Computed values

## GeSi9C2 (Pm), +2% uniaxial strain along [100]
PBE+D3 results
theoretical band gap: 0.00 eV

## Si₂GeN₄ (P2₁/m), uniaxial strain ∥ [010]: -1%
PBE+D3(BJ) results
theoretical band gap: 3.79 eV

## HfSnS₄ (P2/m)
HSE results
remark: doubtful: the step to a band edge, which was taken from another method's bands, may not hold here
theoretical band gap: 0.66 eV

## Mg₂Sn₃O₅ (I4̄m2)
SCAN results
theoretical band gap: 0.00 eV

## MgSO4 (Cmcm), -1.5% biaxial strain in the (001) plane, other dimensions held
LAK results
theoretical band gap: 6.92 eV

## PtMoS4 (P2/m), at 2 GPa
rev-vdW-DF2 results
theoretical band gap: 0.00 eV

## ordered CoNiSi₀.₅Ge₀.₅ (Pm), +1.5% strain along the [001] axis, no transverse cell relaxation
revPBE results
theoretical band gap: 0.00 eV

## ordered InSb₀.₂₅P₀.₇₅ (P4̄3m), (001) in-plane biaxial strain of +2.4%
GGA-PBEsol results
theoretical band gap: 0.00 eV

## Ge₃C (P4̄m2), (110) in-plane biaxial strain of -1.2%
GGA-PBE results
theoretical band gap: 0.00 eV

## ScNaF₄ (R3̄m)
GLLB-SC results
theoretical band gap: 10.57 eV

## ordered Zr₀.₂₅Ti₀.₇₅Si₂ (Amm2)
DFT-LDA results
theoretical band gap: 0.00 eV

## Zr₂HfO₆ (P3̄m1), 5 GPa
GGA-PBE results
theoretical band gap: 3.44 eV

## IrPtCuAl₃ (Pmmm)
GGA-PBEsol results
theoretical band gap: 0.00 eV

## Au₂Ge (P6₃/mmc), lattice fixed to that of Au₂In
AM05 results
theoretical band gap: 0.00 eV

## cubic CsPbCl3 (Pm-3m), -0.8% biaxial strain in the (111) plane
GLLB-SC results
theoretical band gap: 3.28 eV

## ordered GaP₀.₄As₀.₄Sb₀.₂ (I4̄m2), (001) in-plane biaxial strain of +3.6%
PBE0 results
theoretical band gap: 1.52 eV

## GeSSe (P3m1), (0001) in-plane biaxial strain of -0.8%
PBE+D3 results
theoretical band gap: 0.00 eV

## Ga6AlSb7 (Imm2), +0.5% biaxial strain in the (001) plane
GGA-PBEsol results
remark: doubtful: the gap is so narrow that the bands may be crossed or inverted
theoretical band gap: 0.11 eV

## YLu3Ni4Sb4 (P-43m)
HSE03 results
theoretical band gap: 0.26 eV

## Mn₂FeNi₉ (Cmmm)
vdW-DF-cx results
theoretical band gap: 0.00 eV

## Cd2SeTe (R3m)
r²SCAN+rVV10+SOC results
theoretical band gap: 0.37 eV

## B2 TaRu (Pm-3m)
r²SCAN+SOC results
theoretical band gap: 0.00 eV

## tetragonal lead(II) titanate (P4mm), +3% biaxial strain parallel to (001), zero out-of-plane strain
GGA-PBEsol results
theoretical band gap: 1.74 eV

## ScInN2 (P-3m1)
r²SCAN results
theoretical band gap: 1.11 eV